First-principles data

Calculations on the loss of one Cl atom from adsorbed SiH2Cl to the Rh(211) surface, leaving SiH2* and Cl* with rev-vdW-DF2 (remark: not checked against measurements; a bond is so stretched that an adsorbate may be little more than its pieces) yield a reaction energy at infinite separation of the adsorbed species of -0.68 eV.
With rev-vdW-DF2, we obtain for Co(CO)(NO)(a) → Co(NO)(a) + CO(a), CoAl(110), Al/Co termination (remark: this method puts whole depositions too far uphill) a reaction energy at infinite separation of the adsorbed species of 0.00 eV.
Calculations on the reaction Ru(EtCp)2 → C14H17Ru* + H* (by C-H scission, on the surface's metal atoms; Ru(EtCp)2 = bis(ethylcyclopentadienyl)ruthenium) on clean TiN(100) surface (1.16 nm² periodic slab model) with rev-vdW-DF2//r²SCAN+rVV10 (remark: not checked against measurements) yield a ΔE_rxn (separated reactants → adsorbed products, surface annealed) of -0.20 eV.
Calculations on the decomposition of adsorbed Ru(tmm)(CO)2 to adsorbed Ru(CO)2 and adsorbed trimethylenemethane on Ru(10-15) (tmm: trimethylenemethane) with rev-vdW-DF2 (remark: this method puts whole depositions too far uphill) yield a reaction energy at infinite separation of the adsorbed species of -0.14 eV.
Calculations on the reaction O-[C4H12NSi]* + Mo(NMe2)4 → O-Mo(NMe2)3* + [C4H12NSi]NMe2 (Mo(NMe2)4 = tetrakis(dimethylamido)molybdenum) at a full inhibitor layer of bis(dimethylamino)dimethylsilane (bound by SiMe2(NMe2)2 + H* → SiC4H12N* + C2H7N; 1.8 per nm²), less one molecule per cell, on amorphous Al2O3 surface with an OH density of 7.2 nm⁻² (1.11 nm² periodic slab model) with HSE06-D3(BJ)//r²SCAN+rVV10 (remark: not checked against measurements; one patch of a glass that a learned potential made; the slab has a lower form) yield a reaction energy before product desorption, relative to the separated reactants of 0.79 eV and a reaction energy from the separated reactants to the separated products of 0.56 eV.
Calculations on the loss of one H atom from adsorbed CHCHCHCHCHO to the Mo(110) surface, leaving CHCCHCHCHO* and H* with RPBE//rev-vdW-DF2 (remark: not checked against measurements) yield a reaction energy at infinite separation of the adsorbed species of -0.68 eV.
With RPBE//rev-vdW-DF2, we obtain for SiBrCl(a) → SiBr(a) + Cl(a) on the Si-terminated (10-12) face of NbSi2 (remark: not checked against measurements) a reaction energy at infinite separation of the adsorbed species of -0.85 eV.
With r²SCAN+rVV10//rev-vdW-DF2, we obtain for CH3CH(CH3)NH2(ads) → CH3CH(CH3)NH(ads) + H(ads) on NiAl(110) with mixed Al/Ni termination (remark: not checked against measurements) a reaction energy at infinite separation of the adsorbed species of 0.02 eV.
With HSE06-D3(BJ)//r²SCAN+rVV10, we obtain for the reaction N-H* + PH3 → N-PH2* + H2 on amorphous Si3N4 surface with 4.3 NH2 nm⁻² and 4.3 NH nm⁻² (1.16 nm² periodic slab model) (remark: not checked against measurements; its edge-sharing tetrahedra may be unusually reactive; one patch of a glass that a learned potential made; the slab has a lower form) a reaction energy before product desorption, relative to the separated reactants of 0.13 eV, a reaction energy from the separated reactants to the separated products of 0.25 eV and a byproduct desorption energy, E_des of 0.12 eV.
Calculations on the reaction [C6H6N]* + Hf(NMe2)4 → NMe2* + [C6H6N]Hf(NMe2)3 (Hf(NMe2)4 = tetrakis(dimethylamido)hafnium) at a full inhibitor layer of aniline (bound by aniline + OH* → C6H6N* + H2O; 4.2 per nm²), less one molecule per cell, on Cu2O(100) slab with 5.6 bridge-bonded OH per nm² (native Cu oxide model) (1.43 nm² periodic slab model) with HSE06-D3(BJ)//r²SCAN+rVV10 (remark: not checked against measurements; the separated products may be too high) yield a reaction energy from the separated reactants to the separated products of 1.60 eV.
Calculations on the CoCl2* + SiH3* → CoCl* + SiH3Cl* step on the (100) surface of CoSi with mixed Co/Si termination with optB88-vdW//rev-vdW-DF2 (remark: this method puts whole depositions too far uphill) yield a reaction energy at infinite separation of the adsorbed species of 0.41 eV.
Calculations on the reaction MoO(NH)Cl3* → MoO(HCl)NCl2* on Mo/N-terminated β-Mo2N(001) with optB88-vdW//rev-vdW-DF2 (remark: this method puts whole depositions too far uphill) yield a reaction energy at infinite separation of the adsorbed species of 1.43 eV.
With optB88-vdW//rev-vdW-DF2, we obtain for chlorine transfer from adsorbed SiClI to the Si-terminated (10-11) surface of hexagonal MoSi2 to form adsorbed SiI (remark: not checked against measurements; the surface itself rearranges) a reaction energy at infinite separation of the adsorbed species of -0.34 eV.
With rev-vdW-DF2, we obtain for CH3NHCH2(a) → CH3NHCH(a) + H(a) on the Si-terminated (111) face of CoSi2 (remark: not checked against measurements) a reaction energy at infinite separation of the adsorbed species of 0.11 eV.
Calculations on the reaction O-H* + HfCp(NMe2)3 → O-Hf(C5H5)(NMe2)2* + HNMe2 (HfCp(NMe2)3 = (cyclopentadienyl)tris(dimethylamido)hafnium) at a full inhibitor layer of 3-hexyne (bound by hexyne + H* → C6H11*; 2.5 per nm²) on amorphous HfO2 surface with an OH density of 6.7 nm⁻² (1.19 nm² periodic slab model) with ωB97M-V//r²SCAN+rVV10 (remark: not checked against measurements; a surface atom is drawn up, over an unknown barrier; one patch of a glass that a learned potential made) yield a reaction energy before product desorption, relative to the separated reactants of 0.29 eV and a reaction energy from the separated reactants to the separated products of -0.01 eV.
With r²SCAN+rVV10//rev-vdW-DF2, we obtain for *CH3CH(CH2)NCHCNC(CH2)CH2 + *O → *CH3CH(CH)NCHCNC(CH2)CH2 + *OH on Ni(111) (remark: not checked against measurements; its magnetic state may differ from rev-vdW-DF2's) a reaction energy at infinite separation of the adsorbed species of -0.09 eV.
Calculations on the reaction Ru(dmpd)2 → C14H21Ru* + H* (by C-H scission; Ru(dmpd)2 = bis(2,4-dimethylpentadienyl)ruthenium) on bare C54-TiSi2(001) (1.57 nm² cell) with rev-vdW-DF2//r²SCAN+rVV10 (remark: not checked against measurements; other bonds change too; the slab has a lower form) yield a ΔE_rxn (separated reactants → adsorbed products, surface annealed) of -2.84 eV.
With optB88-vdW//rev-vdW-DF2, we obtain for the reaction Al(dmap)(CH3)* → Al(dmap)* + CH3* on Cu(111) (dmap: 1-dimethylamino-2-propoxide) (remark: this method puts whole depositions too far uphill) a reaction energy at infinite separation of the adsorbed species of 0.58 eV.
With rev-vdW-DF2, we obtain for Ru(C2H5)F4* + H* → RuF4* + C2H6* on Al-terminated RuAl(100) (remark: this method puts whole depositions too far uphill) a reaction energy at infinite separation of the adsorbed species of -0.27 eV.
With r²SCAN+rVV10//rev-vdW-DF2, we obtain for *MoI4 + *SiI3 → *MoI3 + *SiI4 on Si-terminated Mo3Si(110) (remark: this method puts whole depositions too far uphill) a reaction energy at infinite separation of the adsorbed species of -0.32 eV.
Calculations on the reaction Cu(hfac)2* → Cu(CF3C(O)CC(CF3)O)(hfac)* + H* on Al-terminated θ-CuAl2(001) (hfac: hexafluoroacetylacetonate) with RPBE//rev-vdW-DF2 (remark: this method puts whole depositions too far uphill) yield a reaction energy at infinite separation of the adsorbed species of 0.88 eV.
With RPBE//r²SCAN+rVV10, we obtain for the reaction SiH2Cl* + H* → SiH2* + HCl(g) (elimination from an adsorbed fragment; the group's Cl leaves with the other site's H, and its Si atom bonds to that site) at two bonded surface atoms (Si-SiH2Cl and Si-H) on hydrogen-passivated silicon (110) surface outside the reaction site (1.25 nm² simulation cell) (remark: not checked against measurements) a reaction energy ΔEr to the isolated products of 2.04 eV, a reaction energy ΔE before by-product desorption, products adsorbed of 2.09 eV and an E_des (product) of -0.05 eV.
Calculations on AlHF2(a) → AlF2(a) + H(a) on the Al-terminated (110) face of Al3Ti with optB88-vdW//rev-vdW-DF2 (remark: this method puts whole depositions too far uphill) yield a reaction energy at infinite separation of the adsorbed species of 0.14 eV.
Calculations on the reaction CH3N* → CH3* + N* on Si-terminated PtSi(011) (axes b < a < c) with rev-vdW-DF2 (remark: not checked against measurements; the surface itself rearranges) yield a reaction energy at infinite separation of the adsorbed species of -0.02 eV.
Calculations on the loss of one N atom from adsorbed NH2N to the Ir(211) surface, leaving NH2* and N* with optB88-vdW//rev-vdW-DF2 (remark: not checked against measurements) yield a reaction energy at infinite separation of the adsorbed species of -1.58 eV.
Calculations on the reaction N (adatom) + Ge (top layer) → N (top layer) + Ge (adatom) (an adatom's exchange into the top layer) on clean Ge(001)-2×1 (2.56 nm² cell) with HSE06-D3(BJ)//r²SCAN+rVV10 (remark: not checked against measurements; its electronic state is in doubt) yield a ΔE_rxn of 0.09 eV and an E_rxn to the product, at the best site located of -0.13 eV.
Calculations on the reaction O-H* + SiMe2Cl2 → O-SiMe2Cl* + HCl (SiMe2Cl2 = dichlorodimethylsilane) on SiOCH model surface of methylated a-SiO2 (2.8 Si-CH3/nm², 1.4 OH/nm²) (1.45 nm² periodic slab model) with optB88-vdW//r²SCAN+rVV10 (remark: not checked against measurements; one patch of a glass that a learned potential made; the slab may have a lower form) yield a reaction energy before product desorption, relative to the separated reactants of -0.91 eV, a reaction energy from the separated reactants to the separated products of -0.53 eV and a byproduct desorption energy, E_des of 0.38 eV.
Calculations on the reaction phenol → C6H5O* + H* (by C-H scission) on clean W(110) surface (1.13 nm² periodic slab model) with optB88-vdW//r²SCAN+rVV10 (remark: not checked against measurements) yield a reaction energy before product desorption, relative to the separated reactants of -2.43 eV.
With r²SCAN+rVV10, we obtain for the ligand transfer F* + AlCl(CH3)2 → Cl* + AlF(CH3)2, which hands Cl to a top Zn atom (originally bonded to 5 F) on ZnF2 (110) surface (in-plane supercell area: 1.65 nm2) (remark: not checked against measurements; the product has a lower form) a reaction energy from the separated reactants to the separated products of 0.16 eV and a reaction energy of the product desorption step of 2.06 eV.
With RPBE//rev-vdW-DF2, we obtain for the reaction TaNBr2* → TaBr2* + N* on N-terminated ε-TaN(10-11) (remark: this method puts whole depositions too far uphill) a reaction energy at infinite separation of the adsorbed species of 1.11 eV.
With RPBE//r²SCAN+rVV10, we obtain for the reaction SiCl2(g) + H* → SiHCl2* (insertion in a surface bond) at a surface Si atom on H-covered Si(001)-(2×1) whose reaction site has one P atom directly underneath (2.36 nm² simulation cell) (remark: not checked against measurements; other bonds change too) a reaction energy ΔE, separated reactants → product of -1.00 eV.
With r²SCAN+rVV10, we obtain for the reaction H* + H* → H2(g) (recombinative desorption; both atoms leave one Ge atom) with both atoms from the first of two neighbouring top atoms that aren't dimerised (GeH-H and SnH-H) on H-covered Ge(001)-2×1 (2.56 nm² cell) (remark: not checked against measurements) a reaction energy ΔEr to the isolated products of 0.68 eV and a reaction energy ΔE before by-product desorption, products adsorbed of 0.90 eV.